Computed values

C12H30N8O6Pt [P-1, triclinic]; r2SCAN+rVV10; mean Bader charge (Pt) 0.77 e; mean Bader charge (C) 0.68 e; mean Bader charge (O) -1.27 e; mean Bader charge (N) -1.24 e; mean Bader charge (H) 0.29 e